Calculated properties

MgHg2Te3 (Cc, No. 9), Br-for-Te substitution (site 1 of 3), substituted fraction x = 1/18 by DFT-PBEsol (remark: doubtful) → substitution energy -0.09 eV
CaTlTeI, Se-for-I substitution in a sheet, substituted fraction x = 1/9 by DFT-r2SCAN → substitution energy 1.88 eV
TiRh3 (Pm-3m, No. 221), Re-for-Ti substitution, substituted fraction x = 1/8 by vdW-DF-C09 (remark: doubtful: it includes the strain energy of another functional's geometry) → substitution energy 1.66 eV
Sc4Au3Sn (R-3m, No. 166), Zn-for-Sn substitution, substituted fraction x = 1/4 by DFT-HSE06 → substitution energy 0.35 eV
V7Cr (I4/mmm), Ni substituting for Cr, 1 in 4 by optPBE-vdW (remark: doubtful: it includes the strain energy of another functional's geometry) → substitution energy -0.60 eV
Cd5Zn2Se3Te4 (P1, No. 1), Li-for-Cd substitution (site 5 of 5), substituted fraction x = 1/10 by DFT-r2SCAN → substitution energy -0.09 eV
stannite CZTS, Mo-for-Zn substitution, substituted fraction x = 1/5 by DFT-HSE06 (remark: doubtful: it includes the strain energy of another functional's geometry) → substitution energy 2.98 eV
CdZn3Se4 (Amm2, No. 38), Sb-for-Se substitution (next to 2 Cd and 2 Zn), substituted fraction x = 1/16 by DFT-HSE06 (remark: doubtful: it includes the strain energy of another functional's geometry) → substitution energy 2.75 eV
Bi2Te3-type indium(III) telluride, Se-for-Te substitution (6-fold site), substituted fraction x = 1/21 by DFT (LDA) (remark: doubtful: it includes the strain energy of another functional's geometry) → substitution energy -0.15 eV
ScHfZr2N (P2/m, No. 10), Bi-for-Sc substitution, substituted fraction x = 1/6 by MACE-MPA-0 (machine-learned potential) → substitution energy -0.30 eV
L12 TiPd3 (Pm-3m, No. 221), As-for-Pd substitution, substituted fraction x = 1/24 by DFT (LDA) (remark: doubtful: it includes the strain energy of another functional's geometry) → substitution energy 1.90 eV
WMo2Ge3Si3 (Cm, No. 8), Nb-for-Mo substitution (next to 6 Ge and 4 Si), substituted fraction x = 1/6 by DFT (LDA) (remark: doubtful: it includes the strain energy of another functional's geometry) → substitution energy -0.19 eV
rock salt lead telluride (Fm-3m, No. 225), Ta-for-Pb substitution, substituted fraction x = 1/16 by DFT-PBEsol (remark: doubtful) → substitution energy 2.81 eV
TaNb2Ge6 (C222, No. 21), Sn-for-Ta substitution, substituted fraction x = 1/4 by PET-OMat-S (machine-learned potential) → substitution energy 3.58 eV
BaSrSn2Se4 (P2/m), P substituting for Se (next to 1 Ba, 3 Sn and 2 Sr), 1 in 16 by r2SCAN-L (remark: doubtful: it includes the strain energy of another functional's geometry) → substitution energy 2.01 eV
beta-PbO (Pbcm), Hf substituting for Pb, 1 in 16 by rev-vdW-DF2 (remark: doubtful: it includes the strain energy of another functional's geometry) → substitution energy -2.58 eV
ramsdellite titanium dioxide (Pnma, No. 62), Te-for-Ti substitution, substituted fraction x = 1/16 by vdW-DF3-opt2 (remark: doubtful: it includes the strain energy of another functional's geometry) → substitution energy 7.60 eV
RuRhZnSn (F-43m), Al substituting for Zn, 1 in 8 by DFT-HSE06 → substitution energy -1.44 eV
nickel orthosilicate (Fd-3m, No. 227), Pd-for-Ni substitution, substituted fraction x = 1/8 by DFT-PBEsol → substitution energy 2.12 eV
NbRu2Al (Fm-3m, No. 225), Pd-for-Ru substitution, substituted fraction x = 1/16 by PET-OMat-S (machine-learned potential) → substitution energy 0.59 eV
silicon diselenide (P21/c, No. 14), Cl-for-Se substitution (site 3 of 4), substituted fraction x = 1/32 by rVV10 → substitution energy 0.27 eV
TaMo6 (R-3, No. 148), Pb-for-Ta substitution, substituted fraction x = 1/5 by DFT-HSE06 → substitution energy 3.04 eV
NbSn4S8Se2 (P-3m1), Bi substituting for Se, 1 in 6 by r2SCAN+rVV10 (remark: doubtful: the cells may differ in a second way, such as a distortion that only some of them made, so their differences needn't come from the stated change) → substitution energy 1.50 eV
Mo3Al8 (C2/m, No. 12), vanadium-for-Mo substitution (11-fold site), substituted fraction x = 1/9 by mBEEF (remark: doubtful: it includes the strain energy of another functional's geometry) → substitution energy 0.63 eV
wolframite-type MgMoO4 (P2/c), Pb substituting for Mo, 1 in 4 by MS0 (remark: doubtful: it includes the strain energy of another functional's geometry) → substitution energy 8.22 eV
YSc2Pd4In (R-3m, No. 166), Gd-for-Y substitution, substituted fraction x = 1/4 by MACE-MPA-0 (machine-learned potential) → substitution energy 0.17 eV
Ga2TeS (Cm, No. 8), Hg-for-Ga substitution (site 1 of 6), substituted fraction x = 1/18 by PET-OMat-S+D3(BJ) (machine-learned potential) → substitution energy 1.10 eV
SnGe5Te6 (Pm, No. 6), C-for-Ge substitution (site 3 of 3), substituted fraction x = 1/10 by BLYP (remark: doubtful: it includes the strain energy of another functional's geometry) → substitution energy 4.12 eV
Tl2ZnSnSe4 (I-42m, No. 121), Bi-for-Zn substitution, substituted fraction x = 1/4 by r2SCAN+SOC → substitution energy 1.99 eV
germanium disulfide (P42/nmc, No. 137), Se-for-S substitution, substituted fraction x = 1/16 by HSE06+D3(BJ) → substitution energy 0.37 eV
InAl3PAs3 (Pmm2, No. 25), Mg-for-Al substitution (site 3 of 3), substituted fraction x = 1/12 by PET-OMAD-S (machine-learned potential) → substitution energy 0.49 eV
1T-platinum disulfide, Sc-for-Pt substitution, substituted fraction x = 1/9 by DFT (LDA) (remark: doubtful: it includes the strain energy of another functional's geometry) → substitution energy -2.37 eV